AlBNP [P-6m2] by PBE+D3(BJ) → direction-averaged hole mass mh (harmonic mean) 1.001 m0
rhombohedral B6N5As [R32] by LDA → direction-averaged hole mass mh (harmonic mean) 0.429 m0
trigonal Cd3S2Se [P31m] by PBEsol → direction-averaged hole mass mh (harmonic mean) 0.262 m0
InGaS2 [P63mc], +3% biaxial strain in the (0001) plane by PBE+D3(BJ) → direction-averaged hole mass mh (harmonic mean) 0.204 m0, strain energy 12.78 meV/atom, mean in-plane stress (negative in compression) 2.807 GPa
ScInN2 [Pmmn] by PW91 (remark: doubtful) → direction-averaged hole mass mh (harmonic mean) 0.596 m0
Sb2O3 [Fd-3m] by rev-vdW-DF2 → direction-averaged hole mass mh (harmonic mean) 2.238 m0
MgSiO3 ilmenite, (0001) in-plane biaxial strain of -2% by PBEsol (remark: doubtful) → direction-averaged hole mass mh (harmonic mean) 2.843 m0
orthorhombic YAgSTe [Pmm2], (001) in-plane biaxial strain of -2% by PBEsol (remark: doubtful: the gap is so narrow that the bands may be inverted) → direction-averaged hole mass mh (harmonic mean) 0.697 m0
tetragonal KCuO [P4/mmm] by LDA (remark: doubtful) → direction-averaged hole mass mh (harmonic mean) 1.621 m0
SnSSe [P3m1], on the lattice of GeSSe by PBE+D3(BJ) (remark: doubtful: the gap is so narrow that the bands may be inverted) → direction-averaged hole mass mh (harmonic mean) 0.364 m0
rhombohedral AgScF4 [R-3m], in the NaScF4 lattice by rSCAN → direction-averaged hole mass mh (harmonic mean) 3.220 m0
Ba3CdF8 [Pm-3m] by PBE+D3(BJ) → direction-averaged hole mass mh (harmonic mean) 3.264 m0
rhombohedral ordered Sn0.2Si0.8C [R3m] by PBE → direction-averaged hole mass mh (harmonic mean) 0.608 m0
triclinic InGaAl2S5O [P1], (001) in-plane biaxial strain of +3% by r2SCAN (remark: doubtful) → direction-averaged hole mass mh (harmonic mean) 1.019 m0
α-Mg2SiO4, uniaxial strain ∥ [100]: +1.5%, transverse dimensions constant by r2SCAN → direction-averaged hole mass mh (harmonic mean) 2.214 m0, strain energy 1.242 meV/atom, tension-positive uniaxial stress 3.051 GPa
tetragonal Na3V6N11 [P4bm], (100) in-plane biaxial strain of +1.2% by r2SCAN → direction-averaged hole mass mh (harmonic mean) 1.702 m0, strain energy 1.246 meV/atom, mean in-plane stress (negative in compression) 1.201 GPa
antifluorite Na2Se, (110) in-plane biaxial strain of -1% by PBEsol (remark: doubtful) → direction-averaged hole mass mh (harmonic mean) 0.758 m0
rhombohedral InGaAl2O6 [R3], (0001) plane strained biaxially by -3.6%, remaining dimensions unchanged by SCAN → direction-averaged hole mass mh (harmonic mean) 2.517 m0
2H-CuScO2 [P63/mmc], -1% biaxial strain in the (0001) plane by PBEsol (remark: doubtful) → direction-averaged hole mass mh (harmonic mean) 1.758 m0, mean in-plane stress (negative in compression) -2.424 GPa
rutile HfO2 [P42/mnm], -0.8% biaxial strain in the (001) plane by rSCAN → direction-averaged hole mass mh (harmonic mean) 1.876 m0
tetragonal K2NaCl3 [I4/mmm], (001) in-plane biaxial strain of -3% by PBE → direction-averaged hole mass mh (harmonic mean) 1.770 m0, strain energy 10.25 meV/atom, mean in-plane stress (negative in compression) -1.650 GPa
orthorhombic GeSnO3 [Amm2] by r2SCAN → direction-averaged hole mass mh (harmonic mean) 1.642 m0
tetragonal Ag4FCl3 [P4/mmm], (110) in-plane biaxial strain of +1% by rSCAN → direction-averaged hole mass mh (harmonic mean) 0.679 m0
orthorhombic K3Ca2SbO6 [Fddd], shear strain of +2.25% between the [001] and [010] directions by PBEsol (remark: doubtful) → direction-averaged hole mass mh (harmonic mean) 2.634 m0
rhombohedral LuInScAlO6 [R3] by mBJ (remark: doubtful) → direction-averaged hole mass mh (harmonic mean) 3.149 m0
Ge4N4OS [Cm], +2% uniaxial strain along [010] by PBE+D2 (remark: doubtful) → direction-averaged hole mass mh (harmonic mean) 2.116 m0
NaNbO2S [P4/mmm] by PBEsol (remark: doubtful) → direction-averaged hole mass mh (harmonic mean) 0.413 m0
orthorhombic Sr2HfTiO6 [Amm2], shear strain of +1.2% between the [001] and [100] directions by LDA (remark: doubtful) → direction-averaged hole mass mh (harmonic mean) 1.323 m0
Mg2GeSiN4 [P21] by PBE+D3(BJ) → direction-averaged hole mass mh (harmonic mean) 1.564 m0
rhombohedral Li2TaNbO6 [R3], -1% axial strain in the [0001] direction by PBE → direction-averaged hole mass mh (harmonic mean) 2.012 m0, strain energy 0.671 meV/atom, tension-positive uniaxial stress -1.971 GPa
cubic LiBr [Fm-3m], in the LiCl lattice by r2SCAN → direction-averaged hole mass mh (harmonic mean) 0.844 m0
Mg3Cd2O5 [I4/mmm], +2.4% biaxial strain in the (100) plane by vdW-DF-cx (remark: doubtful) → direction-averaged hole mass mh (harmonic mean) 0.687 m0